Calculated properties

Q: What does SCAN give for the (11-20) surface plane of CuPt-ordered InGaSb2 (thickness t = 9.1 Å)?
A: The EA is 4.0 eV.

Task: estimate the DFT (PBEsol) result for Cd12Se9Te2S (space group Cm, monoclinic).
Answer: formation energy per atom -0.5 eV/atom

Q: What does DFT (PBEsol) give for a neutral tellurium vacancy (V_Te) in BaTe2 (barium ditelluride) (space group I4/mcm, tetragonal) (Ba-rich environment, 24 atoms per supercell)?
A: The formation enthalpy is -1.1 eV.

Task: estimate the DFT (PBE) result for the (11-20) surface of In2NP (space group P3m1) (3.9 Å film).
Answer: ionization energy 5.3 eV